## In1 Nb1 Ni1 Se3 (P21/m)
r²SCAN results
resistivity–mean free path product along the worst axis: 571 ×10⁻¹⁶ Ω m²

## Nb2 Ni12 P7 (P-6)
r²SCAN results
resistivity–mean free path product along the worst axis: 35.6 ×10⁻¹⁶ Ω m²

## RhPd3Si4 (Pm)
r²SCAN results
resistivity–mean free path product along the worst axis: 30.2 ×10⁻¹⁶ Ω m²

## Ba2 Pd1 Sr1 (Immm)
r²SCAN+rVV10 results
resistivity–mean free path product along the worst axis: 57.8 ×10⁻¹⁶ Ω m²

## Hf1 Te4 V1 (P2/m)
r²SCAN+rVV10 results
resistivity–mean free path product along the worst axis: 53.7 ×10⁻¹⁶ Ω m²
spin polarisation of the current: -26 %

## As1 P5 Sc6 (C2/m)
r²SCAN results
resistivity–mean free path product along the worst axis: 50.8 ×10⁻¹⁶ Ω m²

## Cu4 Ga3 La2 Rh1 (P-4m2)
r²SCAN results
resistivity–mean free path product along the worst axis: 25.4 ×10⁻¹⁶ Ω m²

## Ag1 Ga3 (Pmm2)
r²SCAN results
resistivity–mean free path product along the worst axis: 16.8 ×10⁻¹⁶ Ω m²

## Ag13 Au2 (P-1)
r²SCAN results
resistivity–mean free path product along the worst axis: 12.3 ×10⁻¹⁶ Ω m²

## Hf1 Mo8 Zr3 (R3m)
r²SCAN results
resistivity–mean free path product along the worst axis: 14.1 ×10⁻¹⁶ Ω m²

## Ba2 Nb1 O6 U1 (C2/m)
r²SCAN+U results
resistivity–mean free path product along the worst axis: 81.7 ×10⁻¹⁶ Ω m²
spin polarisation of the current: 100 %

## Mg3 Rh4 Th1 (R-3m)
r²SCAN results
resistivity–mean free path product along the worst axis: 41.8 ×10⁻¹⁶ Ω m²